{"compound": "Mn3Si", "space_group": "Fm-3m", "method": "optB86b-vdW", "remark": "doubtful", "density of states within about 0.4 eV of the Fermi level [states/eV per atom]": 0.986, "spin polarisation near the Fermi level [%]": 63.34, "largest spin moment on one atom [μB]": 2.167, "experimental value": "ordered moment = 0.19 μB (DO3, for Mn, A,C site)"}
{"compound": "Rh2AgGa2", "space_group": "P4/mbm", "method": "r2SCAN+D3(BJ)-ATM", "density of states within about 0.2 eV of the Fermi level [states/eV per atom]": 0.339}
{"compound": "ordered Sn0.5Ge0.5SSe", "space_group": "P21/m", "method": "r2SCAN+rVV10", "remark": "doubtful", "electron effective mass [electron masses]": 0.37}
{"compound": "La2Y2Ge2O", "space_group": "I4/mmm", "system": "(100) surface, 9.1 Å film", "method": "DFT (r2SCAN)", "density of states within about 0.2 eV of the Fermi level [states/eV per atom]": 0.857}
{"compound": "Sc4Cu2ZnAl", "space_group": "R-3m", "system": "Va_Cu^{0}, periodic cell with 32 atoms", "method": "N12", "density of states within about 0.4 eV of the Fermi level [states/eV per atom]": 0.937}
{"compound": "UAsS", "space_group": "P4/nmm", "system": "(100) surface plane, 7.6 Å thick film", "method": "DFT (PBEsol)", "surface energy [J/m²]": 1.34}
{"compound": "Pd3Ni3Ge2Si", "space_group": "P31m", "system": "Ge_Ni^{0}, periodic cell with 27 atoms", "method": "optPBE-vdW", "density of states within about 0.4 eV of the Fermi level [states/eV per atom]": 0.304}
{"compound": "Ca3ZnAl3Sn2", "space_group": "P31m", "system": "Sb_Sn, on 1 of 12 sublattice sites", "method": "DFT (r2SCAN)", "substitution energy [eV]": -0.57}
{"compound": "Ca2LaInSe2S2", "space_group": "P2/m", "method": "DFT (r2SCAN)", "volume [Å³ per atom]": 27.1}
{"compound": "CdAl4As4Se", "space_group": "R3m", "system": "(11-20) surface plane, 8.1 Å thick film", "method": "MACE-MPA-0 (machine-learned potential)", "surface energy [J/m²]": 0.53}
{"compound": "Fr2VOF5", "space_group": "I4mm", "system": "(100) surface plane, 9.5 Å thick film", "method": "DFT (r2SCAN)", "ionization energy [eV]": 7.75}
{"compound": "Y3RhPd2InSn2", "space_group": "Cm", "system": "neutral Pd vacancy, 27-atom cell", "method": "hybrid DFT (HSE06)", "density of states within about 0.4 eV of the Fermi level [states/eV per atom]": 0.413}